Calculated properties

According to GFN1-xTB (tight binding), AsGa₃P₂ in Imm2, #44 (lattice parameters set to In₃P₂As values) has a bulk modulus B0 of 28 GPa.